Compound  Symmetry  Case  Theory  Remark  Result
hexagonal tantalum nitride  P6̄m2, no. 187  Bi_Ta, Δμi ≤ 0 and vacancy E_f ≥ 0 as the only bounds on the rich limits, no limits from other compounds  RPBE on r2SCAN geometries  not checked against measurements  Bi impurity formation energy in the Ta-rich limit, referenced to bulk Bi 6.83 eV; Bi impurity formation energy in the N-rich limit, referenced to bulk Bi 4.94 eV
cubic titanium nitride  Fm3̄m, no. 225  Re_Ti  RPBE on r2SCAN geometries  not checked against measurements  heat of solution of rhenium (references: bulk Re and bulk Ti) 4.52 eV
cubic hafnium nitride  Fm3̄m, no. 225  Os_Hf, Δμi ≤ 0 and vacancy E_f ≥ 0 as the only bounds on the rich limits, no limits from other compounds  RPBE on r2SCAN geometries  not checked against measurements  Os impurity formation energy in the Hf-rich limit, referenced to bulk Os 4.78 eV; Os impurity formation energy in the N-rich limit, referenced to bulk Os 4.02 eV
one extra Ge atom in porous carbon-doped silicon oxide (SiCOH) with two methyl groups for each three Si  -  charge state +1, EF at midgap, averaged over the lowest-energy site of each cell  DD-PBE0 on r2SCAN geometries  not checked against measurements; the glass is a bond-switching model  E_sol vs. isolated Ge atom -1.20 eV
cubic trinickel aluminide  Pm3̄m, no. 221  Pᵢ, P absorbed from P2 gas into its preferred site, coordinated to 6 Ni  r²SCAN  not checked against measurements; run without spin, though r2SCAN would give the crystal moments  dissolution energy neglecting zero-point vibrations -0.54 eV; ZPE-corrected solution energy -0.47 eV
orthorhombic dinickel silicide  Pnma, no. 62  La_Ni, lowest of the nonequivalent sites, elemental-reference or zero-vacancy-energy bounds for the rich limits, equilibrium with other compounds disregarded  optB86b-vdW on r2SCAN geometries  not checked against measurements  La impurity formation energy in the Ni-rich limit, referenced to bulk La 3.96 eV; La impurity formation energy in the Si-rich limit, referenced to bulk La 3.15 eV
Ti5Si3  P63/mcm  Ca on Si's site, rich limits set by the pure elements or spontaneous vacancies, ignoring other compounds  RPBE on r2SCAN geometries  not checked against measurements  Ca impurity formation energy in the Ti-rich limit, referenced to bulk Ca 4.03 eV; Ca impurity formation energy in the Si-rich limit, referenced to bulk Ca 6.03 eV
interstitial Mo in amorphous Ge₂As₃Se₅  -  charge state +3, EF at midgap, averaged over the lowest-energy site of each cell  HSE06 on r2SCAN geometries  not checked against measurements; a learned potential made the glass; the guest binds to a flaw of the glass in some cells  E_sol vs. isolated Mo atom -3.53 eV
one additional Ni atom in a densified amorphous SiO₂ network  -  charge state +2, EF at midgap, averaged over the lowest-energy site of each cell  DD-PBE0 on r2SCAN geometries  not checked against measurements; the glass is a bond-switching model  E_sol vs. isolated Ni atom -1.69 eV
hexagonal hafnium  P6₃/mmc, no. 194  Irᵢ  RPBE on r2SCAN geometries  not checked against measurements  dissolution energy of Ir, referenced to bulk Ir 0.97 eV
tetragonal Ta₄N₃  I4/mmm, no. 139  Osᵢ, vacancy-ordered rock-salt structure  PBEsol on r2SCAN geometries  not checked against measurements  dissolution energy of Os, referenced to bulk Os 7.03 eV
hexagonal niobium disilicide  P6₂22, no. 180  Pᵢ, P absorbed from P2 gas into its preferred site, coordinated to 4 Si and 4 Nb  PBEsol on rescaled r2SCAN geometries  not checked against measurements  dissolution energy neglecting zero-point vibrations 1.82 eV; solution energy with zero-point vibrational energy (ZPVE) evaluated at the r2SCAN level 1.86 eV
IrO2  P42/mnm  Mo on Ir's site, rich limits set by the pure elements or spontaneous vacancies, ignoring other compounds  r²SCAN  not checked against measurements  Mo impurity formation energy in the Ir-rich limit, referenced to bulk Mo -3.39 eV; Mo impurity formation energy in the O-rich limit, referenced to bulk Mo -6.25 eV
V2AlC  P63/mmc  Cl trapped at a vacancy of Al, Cl next to 3 V, including the vacancy's formation, Cl taken from Cl2 gas, removed Al referred to the pure element  PBEsol on rescaled r2SCAN geometries  not checked against measurements  dissolution energy neglecting zero-point vibrations 2.01 eV; solution energy with zero-point vibrational energy (ZPVE) evaluated at the r2SCAN level 2.04 eV
tetragonal niobium trialuminide  I4/mmm, no. 139  Rh_Nb  PBEsol on r2SCAN geometries  not checked against measurements  heat of solution of rhodium (references: bulk Rh and bulk Nb) 0.14 eV
an extra Fe atom in amorphous Si3N4  -  charge +1, Fermi level at mid-gap, mean over cells' lowest sites  r²SCAN  not checked against measurements; a learned potential made the glass; the guest binds to a flaw of the glass in some cells  dissolution energy relative to bulk Fe 1.60 eV; E_sol vs. isolated Fe atom -3.02 eV
cubic ruthenium aluminide  Pm3̄m, no. 221  Hf_Ru  RPBE on r2SCAN geometries  not checked against measurements  heat of solution of hafnium (references: bulk Hf and bulk Ru) 0.33 eV
cubic titanium carbide  Fm3̄m, no. 225  Hf_Ti  r²SCAN  not checked against measurements  heat of solution of hafnium (references: bulk Hf and bulk Ti) 0.27 eV
HfC  Fm-3m  Sn on C's site, rich limits set by the pure elements or spontaneous vacancies, ignoring other compounds  optB86b-vdW on r2SCAN geometries  not checked against measurements  Sn impurity formation energy in the Hf-rich limit, referenced to bulk Sn 5.25 eV; Sn impurity formation energy in the C-rich limit, referenced to bulk Sn 6.67 eV
tetragonal Ta₄N₅  I4/m, no. 87  Cr_Ta  RPBE on r2SCAN geometries  not checked against measurements  heat of solution of chromium (references: bulk Cr and bulk Ta) 1.58 eV
hexagonal hafnium diboride  P6/mmm, no. 191  vanadium-on-hafnium substitution  optB86b-vdW on r2SCAN geometries  not checked against measurements; may not be converged with the cell's size  heat of solution of vanadium (references: bulk V and bulk Hf) 1.68 eV
an extra Pd atom in amorphous Si3N4  -  charge -1, Fermi level at mid-gap, mean over cells' lowest sites  PBEsol on r2SCAN geometries  not checked against measurements; a learned potential made the glass; the guest binds to a flaw of the glass in some cells; charge or spin leaves the guest in some cells; the glass settled further in some cells  dissolution energy relative to bulk Pd 1.68 eV; E_sol vs. isolated Pd atom -2.76 eV
cubic ScAl  Pm3̄m, no. 221  Mg_Sc, Δμi ≤ 0 and vacancy E_f ≥ 0 as the only bounds on the rich limits, no limits from other compounds  optB86b-vdW on r2SCAN geometries  not checked against measurements  Mg impurity formation energy in the Sc-rich limit, referenced to bulk Mg 0.87 eV; Mg impurity formation energy in the Al-rich limit, referenced to bulk Mg -0.08 eV
TiTaN2  I41/amd  Sb on Ta's site, an ordered alloy  PBEsol on r2SCAN geometries  not checked against measurements  heat of solution of antimony (references: bulk Sb and bulk Ta) 6.32 eV
interstitial Sb in amorphous La₂O₃  -  charge state +2, EF at midgap, averaged over the lowest-energy site of each cell  PBEsol on r2SCAN geometries  not checked against measurements; a learned potential made the glass; the glass settled further in some cells; this method may prefer other sites  dissolution energy relative to bulk Sb 0.09 eV; E_sol vs. isolated Sb atom -3.00 eV
Ti2AlN  P63/mmc  Cr on Ti's site  PBEsol on r2SCAN geometries  not checked against measurements  heat of solution of chromium (references: bulk Cr and bulk Ti) 1.86 eV
hexagonal molybdenum monocarbide  P6̄m2, no. 187  Ni_Mo  PBEsol on r2SCAN geometries  not checked against measurements  heat of solution of nickel (references: bulk Ni and bulk Mo) 3.05 eV
cubic ruthenium monosilicide  Pm3̄m, no. 221  Ti_Si, Δμi ≤ 0 and vacancy E_f ≥ 0 as the only bounds on the rich limits, no limits from other compounds  r²SCAN  not checked against measurements  Ti impurity formation energy in the Ru-rich limit, referenced to bulk Ti -1.37 eV; Ti impurity formation energy in the Si-rich limit, referenced to bulk Ti -1.10 eV
an extra Co atom in amorphous Y2Si2O7  -  charge +1, Fermi level at mid-gap, mean over cells' lowest sites  DD-PBE0 on r2SCAN geometries  not checked against measurements; a learned potential made the glass  E_sol vs. isolated Co atom -2.56 eV
As₂Se₃ in non-crystalline form  -  one He atom, site of lowest insertion energy in one supercell, nearest atom of the unperturbed glass 2.81 Å from its center, tightest contact He–Se 3.12 Å  r2SCAN on r2SCAN+rVV10 geometries  not checked against measurements; a learned potential made the glass  incorporation energy E_inc (free-gas reference, negative means bound) 0.08 eV
orthorhombic rhodium silicide  Pnma, no. 62  vanadium-on-silicon substitution  optB86b-vdW on r2SCAN geometries  not checked against measurements  heat of solution of vanadium (references: bulk V and bulk Si) 2.08 eV
cubic nickel disilicide  Fm3̄m, no. 225  Ag_Ni  PBEsol on r2SCAN geometries  not checked against measurements  heat of solution of silver (references: bulk Ag and bulk Ni) 3.51 eV